r²SCAN predicts that a neutral indium vacancy defect (VIn) in NiInGe (space group F-43m) (supercell size: 24 atoms, reference: pure elements) (remark: doubtful) has a ΔE_f of 1.9 eV.

r2SCAN+SOC predicts that a (110) slab of Sn2InPd2RhY3 (space group Amm2) (film thickness 3.6 Å) (remark: doubtful: it includes the strain energy of another functional's geometry) has a surface formation energy of 1.2 J m-2.

r²SCAN predicts that neutral interstitial fluorine (F_i) in La2BaS4 (space group Cmcm) (supercell size: 28 atoms, reference: pure elements) has a ΔE_f of -2.1 eV.

GGA-PBEsol predicts that Ag11CuTi4 (space group Pm-3m) (remark: doubtful: the cell and its end members may not have kept one structure) has an E_mix (ref. TiCu3 and TiAg3, both Fm-3m) of 18.52 meV per atom.